Computed values

When the (010) surface plane of CdCl2OPb (P2_1/c, No. 14) (12.1 Å thick film) is calculated with HSEsol, the electron affinity is 3.40 eV. We ran HSE06+D3(BJ) on a sheet of In6TeS2Se3 (Cm) (1 layer) (remark: doubtful) and found that its electron affinity is 3.99 eV. We ran r2SCAN+rVV10 on the (010) surface plane of GaIn2N5Sc2 (Immm, No. 71) (6.8 Å thick film) and found that its electron affinity is 3.30 eV. When the (010) surface of MgHgS2 (Pmc21) (14.0 Å film) is calculated with HSEsol, the electron affinity is 4.51 eV. We ran DFT (PBEsol) on the (100) surface plane of Ag2CdSiTe4 (I-42m, No. 121) (15.7 Å thick film) and found that its electron affinity is 4.63 eV. When the (110) surface plane of K2Li2SnTe4 (Fmm2, No. 42) (4.3 Å thick film) is calculated with DFT (PBEsol), the electron affinity is 3.75 eV. We ran HSE06+D3 on a 2D sheet of I4LiSc (C2/m, No. 12) (N = 2 layers) and found that its electron affinity is 4.13 eV. We ran DFT (LDA) on the (010) surface of KCl2 (C2/m) (6.5 Å film) and found that its electron affinity is 3.43 eV. When the (100) surface of Rh2O3 (Pbcn) (3.6 Å film) is calculated with hybrid DFT (HSE06), the electron affinity is 3.55 eV. When a 2D sheet of Mo2S4Te2W (Cm, No. 8) (N = 2 layers) is calculated with HSE06+D3, the electron affinity is 3.66 eV. When a neutral vacancy on the S sublattice (VS) (next to 1 Cr and 2 In) in a sheet of CrInS3 (simulation box of 20 atoms) is calculated with HISS (remark: doubtful), the electron affinity is 5.21 eV. When the (100) surface plane of cristobalite-type GeO2 (P4_12_12, No. 92) (5.0 Å thick film) is calculated with hybrid DFT (HSE06), the electron affinity is 4.01 eV. We ran optPBE-vdW on a 2D sheet of InSbSn2Te5 (P2_1, No. 4) (N = 2 layers) and found that its electron affinity is 3.80 eV. When the (100) surface plane of Si3Sn (Pmmn, No. 59) (film thickness: 10.1 Å, termination: H) is calculated with HISS+SOC, the electron affinity is 3.26 eV. When the (010) surface plane of AuLaS2 (C2/m, No. 12) (11.5 Å thick film) is calculated with DFT (PBEsol), the electron affinity is 3.70 eV. We ran HISS on the (11-20) surface plane of Cl6Li2RbY (R-3, No. 148) (6.5 Å thick film) and found that its electron affinity is 1.69 eV.